Computed values

Ge_Ti in TiSi(210) (Si/Ti-terminated, site depth 3.1 Å), b shortest, a longest axis, Ge relaxes away from the substitutional position
functional: rev-vdW-DF2
z(Ge) − z(top atoms of clean surface): -2.05 Å
Ge offset from the lattice site: 1.22 Å
shortest d(Ge–Si): 2.49 Å
shortest d(Ge–Ti): 2.50 Å
Bader effective charge of Ge: -0.50 e
maximum host-atom displacement Δr_max: 1.05 Å

Ge_Ti in TiSi2(131) (C54 phase, Si/Ti termination, site depth 2.8 Å), lattice parameters a < b < c, Ge moves off the lattice site on relaxation
functional: rev-vdW-DF2
remark: metastable, as a structure with a displaced host atom lies lower
z(Ge) − z(top atoms of clean surface): -1.59 Å
Ge offset from the lattice site: 1.38 Å
shortest d(Ge–Si): 2.46 Å
shortest d(Ge–Ti): 2.48 Å
Bader effective charge of Ge: -0.29 e
maximum host-atom displacement Δr_max: 1.10 Å